Calculated properties

r2SCAN+D3(BJ) predicts that C2H6Zn [P21/c] (under 6 GPa) has a calculated minimum direct energy gap of 4.907 eV.
revTPSS gives beta-TeO3 (under uniaxial strain of -0.8% in the [0001] direction) a calculated minimum direct energy gap of 1.778 eV.
HSE06+D3 predicts that ZrSn2PtSe8 [P2/m] (under 4 GPa) has a calculated minimum direct energy gap of 0.886 eV.
mBEEF gives In7Te10 [R32] a calculated minimum direct energy gap of 1.423 eV.